Calculated properties

PBEsol on r2SCAN+rVV10 geometries predicts that a perovskite cell of 8 CaTiO3 units with 1 of its titanium atoms replaced by carbon (stress-free cell, P1, pseudocubic setting with a ≤ b ≤ c) (remark: not checked against measurements) has a mean Born effective charge of C along a of 2.60 e, a mean Born effective charge of C along b of 1.89 e, a mean Born effective charge of C along c of 3.21 e, a mean Born effective charge of O along a of -2.71 e, a mean Born effective charge of O along b of -2.66 e and a mean Born effective charge of O along c of -2.72 e.